Task: estimate the r2SCAN meta-GGA result for CdRbBr3 in Pnma.
Answer: bulk modulus 19 GPa

Q: What does r2SCAN meta-GGA give for CoMn3P4 in Pm?
A: The bulk modulus is 124 GPa.